crystal  space group  system  method  remark  result
Si  Fd3̄m  vacant Si site at the Shockley partial with a 30° angle between line and Burgers vector, Burgers vector 1/6⟨112⟩, line along ⟨110⟩, glide plane (111), core structure: glide set, with its core atoms paired along the line, one defect per 15.4 Å of line  HSE06 on r²SCAN geometries  the same calculation in r2SCAN missed its lab check  dislocation binding energy of the defect with charge 0, positive if attractive 1.83 eV; dislocation binding energy of the defect with charge -1, positive if attractive 1.60 eV
SiC  P6₃mc  boron on the carbon sublattice at the C core of a basal 90° Shockley partial, 4H polytype, Burgers vector 1/3⟨1-100⟩, line along ⟨11-20⟩, glide plane (0001), core structure: glide set, with the single-period reconstruction, one defect per 12.3 Å of line  HSE06 on r²SCAN geometries  the same calculation in r2SCAN missed its lab check in Si  defect–dislocation binding energy at E_F = E_V + 0.51 eV, positive for attraction 2.16 eV; defect–dislocation binding energy at E_F = E_V + 2.61 eV, positive for attraction 1.09 eV